When orthorhombic SrMgNi (space group Immm) is calculated with r²SCAN, the reflectance at 450 nm is 57 %, the reflectance at 550 nm is 61 %, the reflectance at 633 nm is 61 % and the reflectance at 650 nm is 62 %. When tetragonal MgZr2 (space group I4/mmm) is calculated with r²SCAN, the reflectance at 450 nm is 57 %, the reflectance at 550 nm is 57 %, the reflectance at 633 nm is 58 % and the reflectance at 650 nm is 58 %. We ran r²SCAN on orthorhombic MgPtGa4 (space group Cmcm) and found that its reflectance at 450 nm is 68 %, its reflectance at 550 nm is 70 %, its reflectance at 633 nm is 66 % and its reflectance at 650 nm is 66 %. When trigonal CaLaAl2Si2 (space group P-3m1) is calculated with r²SCAN, the reflectance at 450 nm is 42 %, the reflectance at 550 nm is 41 %, the reflectance at 633 nm is 47 % and the reflectance at 650 nm is 46 %. We ran r²SCAN on orthorhombic LaMg4Ru (space group Pmma) and found that its reflectance at 450 nm is 56 %, its reflectance at 550 nm is 57 %, its reflectance at 633 nm is 57 % and its reflectance at 650 nm is 57 %. When hexagonal Sc3NiGa3Sn2 (space group P-62m) is calculated with r²SCAN, the reflectance at 450 nm is 52 %, the reflectance at 550 nm is 50 %, the reflectance at 633 nm is 51 % and the reflectance at 650 nm is 52 %. We ran r²SCAN on rhombohedral Ce5Fe2B6 (space group R-3m) and found that its reflectance at 450 nm is 52 %, its reflectance at 550 nm is 51 %, its reflectance at 633 nm is 52 % and its reflectance at 650 nm is 52 %. When hexagonal Hf2PtP2 (space group P6_3/mmc) is calculated with r²SCAN, the reflectance at 450 nm is 49 %, the reflectance at 550 nm is 50 %, the reflectance at 633 nm is 52 % and the reflectance at 650 nm is 52 %. We ran r²SCAN on monoclinic Pd3Zn7 (space group C2/m) and found that its reflectance at 450 nm is 47 %, its reflectance at 550 nm is 57 %, its reflectance at 633 nm is 78 % and its reflectance at 650 nm is 81 %. We ran r²SCAN on NdGa2 (space group P6/mmm) and found that its reflectance at 450 nm is 44 %, its reflectance at 550 nm is 48 %, its reflectance at 633 nm is 36 % and its reflectance at 650 nm is 36 %. When La4RhZn3 (space group P4/mmm) is calculated with r²SCAN, the reflectance at 450 nm is 57 %, the reflectance at 550 nm is 57 %, the reflectance at 633 nm is 55 % and the reflectance at 650 nm is 56 %. When hexagonal TbGa2 (space group P6/mmm) is calculated with r²SCAN, the reflectance at 450 nm is 44 %, the reflectance at 550 nm is 45 %, the reflectance at 633 nm is 48 % and the reflectance at 650 nm is 51 %. When orthorhombic PdGe2 (space group Pnnm) is calculated with r²SCAN, the reflectance at 450 nm is 57 %, the reflectance at 550 nm is 54 %, the reflectance at 633 nm is 49 % and the reflectance at 650 nm is 49 %. We ran r²SCAN on tetragonal PtGe4 (space group P4/nbm) and found that its reflectance at 450 nm is 66 %, its reflectance at 550 nm is 67 %, its reflectance at 633 nm is 66 % and its reflectance at 650 nm is 66 %. When rhombohedral NaAmS2 (space group R-3m) is calculated with r²SCAN, the reflectance at 450 nm is 21 %, the reflectance at 550 nm is 24 %, the reflectance at 633 nm is 21 % and the reflectance at 650 nm is 20 %. We ran r²SCAN on Ca3Rh2Au (space group P4/mmm) and found that its reflectance at 450 nm is 58 %, its reflectance at 550 nm is 58 %, its reflectance at 633 nm is 63 % and its reflectance at 650 nm is 63 %. When tetragonal Ag6ZnAl (space group P4/mmm) is calculated with r²SCAN, the reflectance at 450 nm is 66 %, the reflectance at 550 nm is 78 %, the reflectance at 633 nm is 78 % and the reflectance at 650 nm is 81 %. When monoclinic Rh4Sn3Te (space group Pm) is calculated with r²SCAN, the reflectance at 450 nm is 48 %, the reflectance at 550 nm is 51 %, the reflectance at 633 nm is 53 % and the reflectance at 650 nm is 53 %. When hexagonal Mn2NiN (space group P6_3/mmc) is calculated with r²SCAN, the reflectance at 450 nm is 50 %, the reflectance at 550 nm is 53 %, the reflectance at 633 nm is 57 % and the reflectance at 650 nm is 57 %. When Y2Pt3AgSn4 (space group P-4m2) is calculated with r²SCAN, the reflectance at 450 nm is 44 %, the reflectance at 550 nm is 46 %, the reflectance at 633 nm is 49 % and the reflectance at 650 nm is 48 %. We ran r²SCAN on VCoPt2 (space group P4/mmm) and found that its reflectance at 450 nm is 66 %, its reflectance at 550 nm is 67 %, its reflectance at 633 nm is 68 % and its reflectance at 650 nm is 67 %. We ran r²SCAN on cubic Co23B6 (space group Fm-3m) and found that its reflectance at 450 nm is 57 %, its reflectance at 550 nm is 61 %, its reflectance at 633 nm is 61 % and its reflectance at 650 nm is 61 %. We ran r²SCAN on rhombohedral Zr2Ti3Ir (space group R-3m) and found that its reflectance at 450 nm is 53 %, its reflectance at 550 nm is 59 %, its reflectance at 633 nm is 58 % and its reflectance at 650 nm is 58 %. We ran r²SCAN+rVV10 on monoclinic Hg2SiF5 (space group Cm) and found that its reflectance at 450 nm is 36 %, its reflectance at 550 nm is 37 %, its reflectance at 633 nm is 37 % and its reflectance at 650 nm is 37 %. When tetragonal Y2TaRu5B2 (space group P4/mbm) is calculated with r²SCAN, the reflectance at 450 nm is 52 %, the reflectance at 550 nm is 49 %, the reflectance at 633 nm is 44 % and the reflectance at 650 nm is 43 %. We ran r²SCAN on orthorhombic La6Mg5Al (space group Cmmm) and found that its reflectance at 450 nm is 58 %, its reflectance at 550 nm is 59 %, its reflectance at 633 nm is 63 % and its reflectance at 650 nm is 63 %. When CaSc3Ag4 (space group P4/mmm) is calculated with r²SCAN, the reflectance at 450 nm is 38 %, the reflectance at 550 nm is 44 %, the reflectance at 633 nm is 49 % and the reflectance at 650 nm is 50 %. We ran r²SCAN on tetragonal CoNi4Rh4 (space group I4/mmm) and found that its reflectance at 450 nm is 69 %, its reflectance at 550 nm is 72 %, its reflectance at 633 nm is 72 % and its reflectance at 650 nm is 72 %. When tetragonal La5IrSe4 (space group I4/mmm) is calculated with r²SCAN+rVV10, the reflectance at 450 nm is 25 %, the reflectance at 550 nm is 26 %, the reflectance at 633 nm is 21 % and the reflectance at 650 nm is 20 %. When monoclinic Mg8CuZn2 (space group C2/m) is calculated with r²SCAN, the reflectance at 450 nm is 85 %, the reflectance at 550 nm is 84 %, the reflectance at 633 nm is 82 % and the reflectance at 650 nm is 82 %. We ran r²SCAN on Ni2Zn3Ge (space group Fd-3m) and found that its reflectance at 450 nm is 55 %, its reflectance at 550 nm is 61 %, its reflectance at 633 nm is 62 % and its reflectance at 650 nm is 62 %. When orthorhombic HfSi2 (hafnium disilicide) (space group Fddd) is calculated with r²SCAN, the reflectance at 450 nm is 51 %, the reflectance at 550 nm is 53 %, the reflectance at 633 nm is 51 % and the reflectance at 650 nm is 51 %.